Simulation summary

compound  space group  case  method  remark  result
initially bare β-Si3N4(10-10), then modified (2 N replaced by 3 O: 0.8 per nm²)  -  recoil ejection of Si from the surface, kick along the outward normal to the Si atom, which has 3 Si-N and 1 Si-O bonds to the surface and lies 2.20 Å below the highest atom, 1.32 nm² cell at 0 K  r2SCAN molecular dynamics  not checked against measurements  threshold energy for recoil ejection 21.7 eV; threshold recoil energy normalized to the frozen-atom removal energy 1.29
zinc-blende Si0.5Ge0.5  -  (F_{i} + Sb_{Si}) complex, an ordered alloy, charge 0, Cs symmetry, local vibrational mode: the 2nd highest of 5 found about its light atoms, mostly of atoms other than the defect's F  RPBE at r2SCAN's lattice  the defect has a further local mode, which wasn't calculated  harmonic mode frequency ω (64-site supercell, Brillouin zone sampled at one point) 422 cm-1
ZrSi2  Cmcm  dissolved Mo, rich limits set by the pure elements or spontaneous vacancies, ignoring other compounds  PBEsol on r2SCAN geometries  the same calculation in r2SCAN missed its lab check; this route is in doubt  equilibrium activation energy Q for diffusion via Zr vacancies in the Zr-rich limit, measured from its lowest-energy site 9.38 eV; Si-rich equilibrium activation enthalpy of diffusion via V_Zr, with its most stable site as the zero of energy 5.85 eV
the gas-phase protolysis ReF6 + CH3CH(CH3)OH → Re(CH3CH(CH3)O)F5 + HF  -  -  ωB97M-V//ωB97X-D3(BJ)  this method missed its lab check on activation energies; strong spin-orbit coupling is left out  doublet TS enthalpy relative to isolated reactants (T = 298 K) 27.7 kJ/mol
AlH(CH3)2* → Al(CH3)2* + H*, Al/Sc-terminated Al3Sc(111), 2.5 acac nm⁻² precoverage  -  2.03 nm² cell, acac: acetylacetonate  harmonic transition-state theory on rev-vdW-DF2  this method missed its lab check on clean surfaces' barriers; the layer rearranges into a higher form than its reference, and a lower one may exist  log10(k_f/s⁻¹) at 200 °C 10.3; log10(k_f/s⁻¹) at 300 °C 10.7; log10(k_f/s⁻¹) at 400 °C 11.0; log10 of the backward rate constant in site⁻¹ s⁻¹ at 300 °C and unit coverages 5.9; log10 of the unblocked reaction probability per gas-surface encounter at 300 °C (no blocking by the layer) 0.0
the reaction HfH(cyclo[CCHCHCHCH])Cl* → HfHCl* + cyclo[CCHCHCHCH]* on Hf/N-terminated HfN(100)  -  -  RPBE//rev-vdW-DF2  DFT didn't follow the whole path  activation barrier relative to the adsorbed reactant 2.48 eV
aqueous-phase scission of the silicon–nitrogen bond in SiF3-N(CH3)2 (a molecular model for SiCN) by HF  -  3 added explicit waters, c(etchant) = 1 mol/L, along the associative path  LC-ωPBE-D3(BJ)/SMD//B3LYP-D4  this method missed its lab check; in ωB97M-V/SMD it lies below a neighboring minimum, so is no barrier from that side  Gibbs energy ΔG at 25 °C of transition state 2 (2 hydrogen transfers) referenced to infinitely separated reactants 8.8 kJ/mol
the gas-phase protolysis BBr2Cl + HCl → BBrCl2 + HBr  -  -  PBE0-D3(BJ)//ωB97X-D3(BJ)  -  ΔH_rxn at 298 K -10.5 kJ/mol
gaseous Co(SiH3)(CO)3  -  name: tricarbonyl(silyl)cobalt  G0W0@ωB97X-D3(BJ)//ωB97X-D3(BJ)  not checked against measurements  ionization energy of occupied level 1, counted from the highest, degenerate levels grouped 8.2 eV; ionization energy of occupied level 2, counted from the highest, degenerate levels grouped 9.2 eV; ionization energy of occupied level 3, counted from the highest, degenerate levels grouped 9.4 eV; ionization energy of occupied level 4, counted from the highest, degenerate levels grouped 9.7 eV; ionization energy of occupied level 5, counted from the highest, degenerate levels grouped 12.9 eV; ionization energy of occupied level 6, counted from the highest, degenerate levels grouped 13.6 eV
Ga_As centre near the interface of Al2O3-capped In0.5Ga0.5As(110)  -  3.1 Å from interface 1 toward the In0.5Ga0.5As bulk, top (110) In0.5Ga0.5As/Al2O3 boundary, bonds to 2 Ga + 2 In  HISS  one site in one model; shallow levels aren't counted  thermodynamically stable charge state for E_F at the In0.5Ga0.5As valence band maximum 2 e; stable defect charge state at E_F = E_C of In0.5Ga0.5As 0.00 e
alpha-AlF3 (01-12) slab with one surplus AlF3 formula unit on the surface  -  reaction Al(CH3COO)2* + F* + CH3COOH(g) → Al(CH3COO)3* + HF(g) at the added Al atom (originally bonded to 5 F), surface area of 1.92 nm² per cell  r2SCAN+rVV10  not checked against measurements; a state is an ion pair, not a neutral adsorbed molecule; a state may be metastable  reaction energy ΔE for taking up the ligand 0.19 eV
amorphous HfAl2O5  -  reaction Hf-O + H2 → Hf-H + H-O of one molecule with one Hf-O bond, lowest found in a search over such bonds  PBE0-D3(BJ) on r2SCAN+rVV10 geometries  barely checked against measurements; a learned potential made the glass; probably about 0.2 eV too low, to judge by coupled cluster on molecules; the search is unsure in glasses with a metal; the attacked bond doesn't fully break  TS energy (relative to the isolated molecule and bare glass) 1.19 eV
zinc-blende cadmium telluride  F-43m, No. 216  Te_{i} center, M_tot = 1 μ_B at q = +1, M_tot = 0 μ_B at q = 0  HISS  such values missed their lab check  free-to-bound emission linewidth at 0 K (electron capture in charge state +1) 0.08 eV
hydroxylated (-111) surface of monoclinic HfO2 (2.3 terminal OH/nm², 2.3 bridging OH/nm², 2.3 H2O/nm²)  -  surface Hf atom (bonded to 8 O; 2.1 Å below the adsorbate-free surface's top heavy atom) beside reacted F2 (split into 2 × F (on Hf)), areal coverage of 0.76 per square nanometer  r2SCAN ΔSCF on r2SCAN+rVV10 geometries  its lab check passed, but had no case like this; other products may be lower; less sure for a transition metal in a compound  Hf 4f7/2 binding energy shift relative to the substrate peak 0.18 eV; initial-state contribution to the substrate-referenced hafnium 4f7/2 binding-energy shift 0.09 eV; final-state term of ΔE_B(Hf 4f7/2) relative to the substrate peak 0.09 eV
Ge-Ge scission by HF2⁻(aq) (Ge model cluster: Ge(GeH3)(OH)2-GeH3)  -  1 explicit waters beyond the reactants, c(etchant) = 1 mol/L, associative  PBE0-D3(BJ)/SMD//B3LYP-D4  this method missed its lab check; the change with temperature is unreliable; with so few waters the barrier may be far off; ωB97M-V's barriers for Ge and SiGe are far above those from measured etch rates  log10 of the per-bond transition state theory rate in s⁻¹ at 80 °C in 1 M etchant -5.2
wurtzite gallium nitride  -  (Li_{Ga} + Fe_{Ga}) complex, charge -2, Cs symmetry, local vibrational mode: the highest of 9, mostly of atoms other than the defect's Li  PBEsol at r2SCAN's lattice  may lie within the host's longitudinal optical band  harmonic wavenumber 733 cm-1